Computed values

a-HfO2 slab with 6.7 surface OH per nm², inhibitor layer of diethyl sulfide (bound by Et2S → Et2S*), cell footprint 1.19 nm² by HSE06-D3(BJ)//r2SCAN+rVV10 (remark: r2SCAN+rVV10 missed its lab check on layers' densities and losses; one patch of a glass that a learned potential made; this layer may not form) → saturation coverage (until sites run out or further molecules gain over 0.5 eV less than the first) 0.8 molecules per nm²
amorphous SiO2 with 4.1 OH per nm², inhibitor layer of (dimethylamino)dimethyl(octyl)silane (bound by SiMe2(nOct)(NMe2) + H* → SiC10H23* + C2H7N), 1.45 nm² cell by rev-vdW-DF2//r2SCAN+rVV10 (remark: r2SCAN+rVV10 missed its lab check on layers' densities and losses; one patch of a glass that a learned potential made; the slab has a lower form) → saturation coverage (until sites run out or further molecules gain over 0.6 eV less than the first) 2.8 molecules per nm²
bare TiN(100), inhibitor layer of butanal (bound by butanal → C4H7O* + ½ H2), 1.78 nm² cell by r2SCAN+rVV10 (remark: this method missed its lab check on layers' densities and losses) → saturation coverage (until sites run out or further molecules gain over 0.7 eV less than the first) 5.6 molecules per nm²
bare Pt(111), inhibitor layer of butylphosphonic acid (bound by BuPO3H2 → PC4H10O3* + ½ H2), 1.67 nm² cell by RPBE//r2SCAN+rVV10 (remark: r2SCAN+rVV10 missed its lab check on layers' densities and losses; the full layer is bonded otherwise than a lone molecule) → saturation coverage (until sites run out or further molecules gain over 0.6 eV less than the first) 4.2 molecules per nm²
clean tungsten (110) surface, inhibitor layer of aniline (bound by aniline → C6H6N* + ½ H2), cell footprint 1.48 nm² by rev-vdW-DF2//r2SCAN+rVV10 (remark: r2SCAN+rVV10 missed its lab check on layers' densities and losses; the full layer's count is a toss-up) → saturation coverage (until sites run out or further molecules gain over 2.0 eV less than the first) 2.7 molecules per nm²
amorphous Si3N4 with 4.3 NH2 and 4.3 NH per nm², inhibitor layer of ethanol (bound by EtOH → C2H5O* + H*, opening a bond of the surface), 1.16 nm² cell by ωB97M-V//r2SCAN+rVV10 (remark: r2SCAN+rVV10 missed its lab check on layers' densities and losses; one more molecule would fit; one patch of a glass that a learned potential made; sensitive to the site; the slab has a lower form; this layer may not form) → saturation coverage (until sites run out or further molecules gain over 1.0 eV less than the first) 1.7 molecules per nm²
amorphous Al2O3 with 7.2 OH per nm², inhibitor layer of (dimethylamino)dimethyl(3,3,3-trifluoropropyl)silane (bound by SiMe2(C2H4CF3)(NMe2) + H* → SiC5H10F3* + C2H7N), 1.11 nm² cell by HSE06-D3(BJ)//r2SCAN+rVV10 (remark: r2SCAN+rVV10 missed its lab check on layers' densities and losses; one patch of a glass that a learned potential made; the slab has a lower form) → saturation coverage (until sites run out or further molecules gain over 0.5 eV less than the first) 2.7 molecules per nm²
bare Ru(0001), inhibitor layer of ethanethiol (bound by EtSH → C2H5S* + ½ H2), 1.57 nm² cell by RPBE//r2SCAN+rVV10 (remark: r2SCAN+rVV10 missed its lab check on layers' densities and losses) → saturation coverage (until sites run out or further molecules gain over 1.9 eV less than the first) 5.7 molecules per nm²
model native oxide of Cu: Cu2O(100), bridging OH coverage 5.6 per nm², inhibitor layer of acetic acid (bound by AcOH + OH* → C2H3O2* + H2O), cell footprint 1.43 nm² by r2SCAN+rVV10 (remark: this method missed its lab check on layers' densities and losses) → saturation coverage (until sites run out or further molecules gain over 0.7 eV less than the first) 5.6 molecules per nm²
clean molybdenum (110) surface, inhibitor layer of methanethiol (bound by MeSH → CH3S* + ½ H2), cell footprint 1.54 nm² by r2SCAN+rVV10 (remark: this method missed its lab check on layers' densities and losses; its electronic state is in doubt) → saturation coverage (until sites run out or further molecules gain over 2.0 eV less than the first) 7.8 molecules per nm²
a-TiO2 slab with 4.1 surface OH per nm², inhibitor layer of butylphosphonic acid (bound by BuPO3H2 + OH* → PC4H10O3* + H2O), cell footprint 1.46 nm² by HSE06-D3(BJ)//r2SCAN+rVV10 (remark: r2SCAN+rVV10 missed its lab check on layers' densities and losses; one patch of a glass that a learned potential made) → saturation coverage (until sites run out or further molecules gain over 1.1 eV less than the first) 3.4 molecules per nm²
a-MoO3 with 4.1 OH/nm² (Mo native oxide model), inhibitor layer of butanethiol (bound by BuSH + OH* → C4H9S* + H2O), cell footprint 1.46 nm² by HSE06-D3(BJ)//r2SCAN+rVV10 (remark: r2SCAN+rVV10 missed its lab check on layers' densities and losses; one patch of a glass that a learned potential made; the full layer is unfavourable at 200 °C and 100 Pa; this layer may not form) → saturation coverage (until sites run out or further molecules gain over 0.5 eV less than the first) 4.1 molecules per nm²
clean copper (111) surface, inhibitor layer of hexafluoroacetylacetone (enol) (bound by Hhfac → C5HO2F6* + ½ H2), cell footprint 1.48 nm² by RPBE//r2SCAN+rVV10 (remark: r2SCAN+rVV10 missed its lab check on layers' densities and losses) → saturation coverage (until sites run out or further molecules gain over 0.5 eV less than the first) 2.0 molecules per nm²
m-ZrO2(-111) hydroxylated with 4.5 bridging OH nm⁻², inhibitor layer of butanal (bound by butanal + H* → C4H9O*), cell footprint 1.33 nm² by optB88-vdW//r2SCAN+rVV10 (remark: r2SCAN+rVV10 missed its lab check on layers' densities and losses) → saturation coverage (until sites run out or further molecules gain over 0.5 eV less than the first) 3.0 molecules per nm²
amorphous WO3 with 4.1 OH per nm² (a model of tungsten's native oxide), inhibitor layer of acetylacetone (enol) (bound by Hacac → C5H7O2* + H*), 1.46 nm² cell by HSE06-D3(BJ)//r2SCAN+rVV10 (remark: r2SCAN+rVV10 missed its lab check on layers' densities and losses; one more molecule would fit; one patch of a glass that a learned potential made; this layer may not form) → saturation coverage (until sites run out or further molecules gain over 0.5 eV less than the first) 0.7 molecules per nm²
silicon (100)-(2×1) surface in which every dimer carries one NH2 group and one hydrogen atom (NH2 always on the same side of the row), inhibitor layer of aniline (bound by aniline → C6H6N* + H*, opening a bond of the surface), cell footprint 1.18 nm² by rev-vdW-DF2//r2SCAN+rVV10 (remark: r2SCAN+rVV10 missed its lab check on layers' densities and losses; this layer may not form) → saturation coverage (until sites run out or further molecules gain over 0.5 eV less than the first) 2.5 molecules per nm²